DFT results

compound, symmetry, system, functional, remark, result
gas-phase dissociation SiMe(OMe)2⁻ → SiMe(OMe)⁻ + OCH3, -, -, ωB97M-V//ωB97X-D3(BJ), not checked against measurements, dissociation energy (T = 0 K) 4.38 eV
elementary step SiBr₄* + * → SiBr₃* + Br* on W(110), -, -, harmonic transition-state theory on optB88-vdW//rev-vdW-DF2, "the same calculation in rev-vdW-DF2 missed its lab check on barriers; it probably has a faster way to split; no saddle, as the path falls straight to the products; a reactant or product has no intact minimum; further bonds break past the saddle", "log10(k_rev/s⁻¹) at 300 °C, per site at unit coverages 7.8"
monoclinic HfO₂, P2₁/c, "point defect Cu_Hf, net magnetization 2 μB (q = +1), 1 μB (q = 0)", DD-r2SCAN, "the same atoms are lower as another defect; the spin is unsure; the host also self-traps holes; from an extrapolated curve; such barriers missed their lab check, and real ones can be far lower", "height of the crossing point above the initial-state minimum in the configuration coordinate diagram, hole capture at q = 0 0.01 eV; Marcus activation energy for hole capture by the defect in charge state 0 0.01 eV"
an extra Al atom in amorphous MgSiO3, -, mean over cells' lowest sites, HSE06 on r2SCAN geometries, not checked against measurements; a learned potential made the glass; charge or spin leaves the guest in some cells; an electronic state is unsure, E(+/0) - E_VBM 5.02 eV
α-quartz SiO₂, P3₂21, "C_O-Ga_Si, Q = -1, S = 1, ~C1", r2SCAN on HSE06 geometries, such values missed their lab check; not corrected for spin contamination, spin-spin dipolar zero-field splitting parameter D 24269 MHz; absolute value of the rhombic ZFS parameter E (spin-spin part) 382 MHz
the gas-phase dissociative electron attachment e⁻ + PdO(OH) → Pd(OH)⁻ + O, -, -, r2SCAN-D4//ωB97X-D3(BJ), not checked against measurements, 0 K thermochemical threshold energy 2.07 eV
"aqueous conversion of [CrF(H2O)5]⁺ (octahedral, quintet) to [CrF(H2O)4]⁺ (square pyramidal, quintet)", -, liquid water as the balancing species, r2SCAN-D4/SMD//B3LYP-D4 with no outer waters, not checked against measurements, ΔG° at 25 °C -7.5 kJ/mol
vacuum-separated Hf₀.₅Zr₀.₅O₂ (010) slab containing 6 cation planes and constructed from the non-centrosymmetric orthorhombic structure (space group Pca2_1), -, "bare slab in a 2×1 supercell, with c as the polar axis and Hf planes alternating with Zr planes", HSE06 on r2SCAN+rVV10 geometries, this method missed its lab check; the k-mesh can miss a band edge, bulk-referenced ionization potential (average of the two surfaces) 9.18 eV
initially unpassivated copper (111) surface with hydrogen adsorbed to an areal density of 27.3 atoms/nm², -, 0.66 nm^2 surface supercell, RPBE//r2SCAN+rVV10, "a rebuilt layer, which a real surface needn't reach; r2SCAN+rVV10 missed its lab check on level shifts", electron work function 4.49 eV; work function shift with respect to the unmodified surface -0.17 eV
amorphous oxide of Ga and Zn in the atomic ratio 1:5, -, "Zn atom (bonded to 4 O; 2.96 Å from the defect) at interstitial H (charge +1; as a hydroxyl; nearest metals Zn at 2.6 Å, Zn at 2.7 Å, Zn at 2.8 Å, Zn at 3.0 Å and Zn at 3.0 Å)", r2SCAN, such values missed their lab check; a learned potential made the glass; includes a lasting rearrangement of the glass, ⁶⁷Zn C_Q 18.8 MHz; quadrupolar asymmetry parameter η_Q 0.07
a bilayer of α-In2Se3 (fourfold side down) in AbBcA BcCaB stacking, -, "sites lettered from the bottom, anions in capitals", HSE06-D3(BJ) on r2SCAN+rVV10 geometries, "not checked against measurements; a layer's own planes slip at some shifts, so it may keep its form only by symmetry", potential step (top vacuum minus bottom vacuum) -2768.2 mV
a free-standing (001) film of 6 cation layers cut from monoclinic (P21/c) HfO2, -, "2×1 cell, bare, doped with 2 Y for Hf and 1 O vacancy per 53 Å² cell, dopants in the second cation layer", one-shot HSE06 on r2SCAN+rVV10 orbitals and geometries, the same calculation in r2SCAN+rVV10 missed its lab check; includes a move of the O vacancy to the surface; the doped film is only metastable with the dopants in the middle, segregation energy relative to the middle of the film (negative = favorable) -0.484 eV per Y
aqueous Si–H oxidation of SiF₃-H with peracetic acid as the oxidant, -, "microsolvated by 3 additional H2O, c(etchant) = 1 mol/L, oxidation in multiple steps", DLPNO-CCSD(T)/CBS//B3LYP-D4 plus ωB97M-V/SMD solvation, this method missed its lab check, "relative Gibbs energy of the pre-reactive complex (25 °C, separated reactants as zero) 33.3 kJ/mol; ΔG‡(TS1) vs. separated reactants (Si–O formation + H transfer, 25 °C) 35.9 kJ/mol; free energy of the adduct intermediate relative to the isolated reactants at 25 °C 33.0 kJ/mol; G(TS2) − G(separated reactants) for H–O bond making, Si–H and O–O bond breaking and H transfer at 25 °C 68.2 kJ/mol; Gibbs energy ΔG of the post-reactive complex relative to the reactants at infinite separation (25 °C) -440.6 kJ/mol"
the gas-phase reaction Al(N(CH3)2)2(iPr-amd) → Al(N(CH3)2)(iPr-amd) + N(CH3)2, -, "iPr-amd: N,N'-diisopropylacetamidinate", r2SCAN-D4//PBE0-D3(BJ), not checked against measurements, "heat of reaction, ΔH, at 298 K 363.8 kJ/mol"
Sc_ad on Al/Sc-terminated L1_2-Al₃Sc(211), -, "lowest-energy termination, no surface reconstruction", PBEsol, the same calculation in r2SCAN missed its lab check on pure metals' adatoms, "hopping barrier along [011̄] 0.21 eV; ΔE_f + ΔE_m for diffusive transport along [011̄], stoichiometric crystal at 300 °C 1.57 eV"
"B-doped layered hexagonal Al₀.₆₇Sc₀.₃₃N (16.7% of cation sites, layers held flat)", -, "pinned to the wurtzite polymorph's (0001) surface mesh, biaxial in-plane strain of +3%, cation disorder from a single Al₂₄Sc₁₆B₈N₄₈ SQS", r2SCAN+rVV10, not checked against measurements, a-axis lattice constant 3.315 Å; c 4.603 Å
amorphous In-Ga-Zn-O (In:Ga:Zn = 3:1:1), -, "Ga atom (neighbours O at 1.83, 1.83 and 1.92 Å; nearest metal In at 3.05 Å; 1.63 Å from the defect) with the most spin in its sphere at an O vacancy (charge +1; the missing O was bonded to 2 In, 1 Ga and 1 Zn; nearest metals Ga at 1.6 Å, In at 2.2 Å, In at 2.3 Å, Zn at 2.6 Å and Ga at 3.2 Å)", r2SCAN, not checked against measurements; a learned potential made the glass; the structure isn't a minimum in HSE06; it may ionize in a larger cell; this method's Ga and In couplings were 30 to 70% too small in two measured radicals; the isotropic part lacks core polarization; this form is never the stable one in HSE06, "⁶⁹Ga isotropic hyperfine coupling constant 2142 MHz; principal hyperfine parameter A_ii(⁶⁹Ga), smallest by absolute value 2079 MHz; ⁶⁹Ga hyperfine tensor eigenvalue of second-largest magnitude 2083 MHz; largest-magnitude principal component of the gallium-69 hyperfine interaction 2265 MHz"
h-BN, -, "point defect O_N, at the measured lattice, charge 0, spin 1/2, about Cs symmetry, nucleus: N with 3 B at 1.44 to 1.45 Å, 3.7 Å from the atom with the most spin", r2SCAN on HSE06 geometries, -, ¹⁴N quadrupole coupling constant e²qQ/h -0.04 MHz; Voronoi atomic spin population ρ 0.001 electrons
aqueous complexation of [Y(H₂O)₈]³⁺ with the dianion C₄H₄O₆²⁻ yielding [Y(C₄H₄O₆)(H₂O)₅]⁺ plus 3 H₂O, -, "ligand, in any protonation state: L-tartrate", ωB97M-V/SMD//B3LYP-D4 with no outer waters, this method missed its lab check; the method's mean absolute error on like measurements is 8.1 log units, "lg K for complex formation at 25 °C 12.6; standard free energy of reaction (ΔG°_r, 25 °C) -72.0 kJ/mol"
zinc blende Si₀.₅Ge₀.₅, -, "Va_Ge-Va_Si, an ordered alloy, charge -2, spin 1, about Cs symmetry, nucleus: Si with 3 Ge at 2.47 to 2.62 Å and 2 Si at 2.77 to 2.79 Å, 4.33 Å from the atom with the most spin", DD-PBE0 on HSE06 geometries, "rough, as it's sensitive to the k-mesh; the isotropic part lacks core polarization", isotropic hyperfine constant a(²⁹Si) -57.2 MHz; anisotropic HF interaction constant b for ²⁹Si (defined by A∥ = a + 2b) -0.44 MHz
wurtzite GaN with 6.25% Ca on the cation sublattice compensated by V_N on 2.08% of N sites, -, "zero pressure, one Ga₄₅Ca₃N₄₇ SQS, single-domain state", r2SCAN+rVV10, this method missed its lab check, "33 component of the piezoelectric strain tensor d 4.3 pm/V; 31 component of the piezoelectric strain tensor d -1.9 pm/V; 15 component of the piezoelectric strain tensor d -3.8 pm/V; effective piezoelectric coefficient d33,f of a clamped film along c 3.25 pm/V"
gaseous NFBr2, -, name: dibromofluoroamine, r2SCAN-D4//ωB97X-D3(BJ), this method's mean absolute error is over its lab check's limit, first vertical ionization energy 10.21 eV
low-density amorphous InGaZnO₄ (4.75 g/cm³), -, "O atom (bonded to 2 In and 1 Ga at 1.81 to 2.31 Å), sample 6, generated by quenching, no defect introduced", LAK on r2SCAN geometries, such values missed their lab check; a learned potential made the glass, ¹⁷O quadrupole coupling constant (C_Q) -4.09 MHz
amorphous oxide of Ga and Zn in the atomic ratio 2:1, -, "O atom (bonded to 2 Ga and 1 Zn; 2.62 Å from the defect) at an O vacancy (charge 0; the missing O was bonded to 3 Ga; nearest metals Ga at 1.6 Å, Ga at 1.7 Å, Ga at 2.4 Å, Ga at 2.8 Å and Zn at 3.1 Å)", HSE06 on r2SCAN geometries, such values missed their lab check; a learned potential made the glass; includes a lasting rearrangement of the glass, ¹⁷O quadrupole coupling constant (C_Q) 5.39 MHz
a-SiO₂ with OH:Si = 1:6 (Si₃₆O₇₅H₆ cell), -, "reaction Si-OH + H2O → Si-OH + H2O of one molecule with one Si-OH bond, for a representative 1.61 Å bond between the Si under attack (bound to 4 O) and the leaving-group O (bound to 1 H and 1 Si, bond angle 127°)", transition-state theory on r2SCAN+rVV10, not checked against measurements; the glass is a bond-switching model; may be several orders of magnitude too high; no tunnelling or back reaction, "log10(k/s⁻¹) at 25 °C, with the molecule already next to the bond -12.8; log10 of the reaction rate per bond in s⁻¹ at 25 °C, in equilibrium with the gas at 1 bar -12.8"
gaseous GeHMeCl⁺, -, "singlet, cation of: chlorohydrido(methyl)germanium", ωB97X-D3(BJ), -, ZPE correction 1.241 eV; lowest harmonic vibrational frequency 27 1/cm; maximum harmonic vibrational wavenumber 3197 1/cm
wurtzite GaN, P63mc, "Ru on Ga's site, net spin 1 μB at charge +2 and 0 μB at charge +1", HISS + one-dimensional multiphonon theory with HSE06 coupling, "from an extrapolated curve; other routes probably dominate; such values missed their lab check badly, and real capture can be far faster", "direct multiphonon hole capture cross-section at 300 K, charge state +1 8.2e-20 cm²"
"hydroxylated α-Al2O3(0001), with 15.3 bridging OH per nm²", -, "O atom (in C8H8O2Ru; bonded to C; one of 2 alike) of the adsorbed product of the step Ru(chd)(CO)3 → Ru(chd)(CO)2* + CO (chd = 1,3-cyclohexadiene), coverage 0.73 per nm²", r2SCAN ΔSCF on r2SCAN+rVV10 geometries, not checked against measurements; the product may have lower forms, core-level O 1s binding-energy shift (relative to O bonded to C in gaseous Ru(chd)(CO)3) -1.85 eV; initial-state part of the O 1s shift (relative to O bonded to C in gaseous Ru(chd)(CO)3) -1.03 eV; final-state (screening) part of the O 1s shift (relative to O bonded to C in gaseous Ru(chd)(CO)3) -0.82 eV
gaseous SiMe2(iPr), -, name: isopropyldimethylsilicon, ωB97M-V//ωB97X-D3(BJ), -, Si 3p character of the orbital vacated on vertical ionization 68 %; Si 3s character of the orbital vacated on vertical ionization 10 %; C 2p character of the orbital vacated on vertical ionization 10 %; H 1s character of the orbital vacated on vertical ionization 8 %; root-mean-square radius of the orbital emptied on vertical ionisation 1.8 Å
bcc Mo(110) / 4 atomic planes of bcc Ta(110) / fcc Cu(111) junction, -, "stack listed bottom to top, 7:7:9 surface unit cells, maximum strain 3.9%, twist between close-packed rows of successive crystals 0° then 6°", r2SCAN + Landauer transport, this method missed its lab check on sharp joins of pure metals; an idealized interface, "RA product 2.12 fΩ m²; average electron reflection coefficient, incident from the bottom Mo 70.9 %; mean reflection coefficient for electrons arriving from the top Cu layer 70.1 %; G/A (Landauer) 0.3329 ×10¹⁵ S/m²"
amorphous In-Ga-Zn-O (In:Ga:Zn = 2:1:1), -, "O atom (neighbours Zn at 1.92 Å (which has 4 O), Zn at 1.95 Å (4 O), In at 2.20 Å (5 O), In at 2.28 Å (5 O); 2.63 Å from the defect) at an O vacancy holding two H (charge +1; as two H on metals; the missing O was bonded to 1 In, 1 Ga and 2 Zn; nearest metals In at 1.8 Å, Zn at 2.2 Å, Zn at 2.2 Å, Ga at 2.3 Å and Zn at 3.5 Å)", HSE06 on r2SCAN geometries, a learned potential made the glass; the structure isn't a minimum in HSE06; this form is never the stable one in HSE06, ¹⁷O Fermi contact term -13.5 MHz; ¹⁷O hyperfine principal value (smallest in magnitude) -1.4 MHz; ¹⁷O hyperfine coupling A_yy (intermediate-magnitude principal value) -1.7 MHz; largest-magnitude principal component of the oxygen-17 hyperfine interaction -37.3 MHz
the reaction MoCl3* → MoCl2* + Cl* on Si-terminated Mo3Si(110), -, -, harmonic transition-state theory on optB88-vdW//rev-vdW-DF2, the same calculation in rev-vdW-DF2 missed its lab check on barriers; no saddle was found on the path, "decadic logarithm of the forward rate coefficient in s⁻¹ at 200 °C 11.2; decadic logarithm of the forward rate coefficient in s⁻¹ at 300 °C 11.7; decadic logarithm of the forward rate coefficient in s⁻¹ at 400 °C 12.0; log10(k_rev/s⁻¹) at 300 °C, per site at unit coverages 11.6"